Crystal; System; Theory; Remark; Result
interstitial O near the interfaces of the ZrO2/SiO2 stack on Si(001); 6.5 Å into the Si from interface 1, the upper (001) face of Si against SiO2, bonded to 2 Si at charge 0; HSE; one site in one model; "spin-only total magnetic moment of the supercell, charge state 0 0.00 Bohr magnetons; minimum bond length at the O atom (O–Si bond), charge state 0 1.611 Å; IAO partial charge on O (charge state 0) -0.92 e"
O vacancy with 2 N in place of 2 O beside it near the interface of SiO2 on the polar faces of GaN; 0.7 Å into amorphous SiO2 from interface 1 (Ga face, (0001), of GaN); HSE; "one site in one model; involves a charge at which two N have bonded as N2 or its anion; its depth differs with its charge"; "spin-only total magnetic moment of the supercell, charge state +3 1 Bohr magnetons; largest local magnetic moment by Hirshfeld analysis, on N, charge state +3 0.56 Bohr magnetons"